Task: estimate the rev-vdW-DF2 result for Ni(CH2CHCH2)Cp adsorbed on Ni/Si-terminated NiSi(111) precovered with 2.6 H per nm² (supercell area of 1.16 nm²).
Answer: d_min(Ni–Si), adsorbate Ni to surface Si 2.31 Å, d_min(C–Si), adsorbate C to surface Si 1.93 Å, longest Ni–C bond in the adsorbed species 2.23 Å and longest carbon-carbon bond length in the adsorbate 1.50 Å

Task: estimate the rev-vdW-DF2 result for NiCl adsorbed on Ni-terminated δ-Ni2Si(100) (axes b < a < c) precovered with 7.6 CH3 per nm² (1.05 nm² cell) (remark: the surface itself rearranges; the layer rearranges into a higher form than its reference, and a lower one may exist; the search may have missed a lower arrangement of the layer).
Answer: d_min(Ni–Si), adsorbate Ni to surface Si 2.25 Å, shortest Ni-Ni bond length at the adsorbate/surface interface 2.33 Å, d_min(Cl–Ni), adsorbate Cl to surface Ni 2.25 Å and Ni–Cl bond length in the adsorbate 2.16 Å

Q: What does rev-vdW-DF2 give for NiCl₂ adsorbed on Si-terminated NiSi₂(111) precovered with 7.8 H per nm² (supercell area of 1.15 nm²) (remark: the layer rearranges into a higher form than its reference, and a lower one may exist; it may split as it lands)?
A: The d_min(Ni–Si), adsorbate Ni to surface Si is 2.36 Å, the shortest Ni-Ni bond length at the adsorbate/surface interface is 2.37 Å, the d_min(Cl–Si), adsorbate Cl to surface Si is 2.26 Å and the longest Ni–Cl bond in the adsorbed species is 2.35 Å.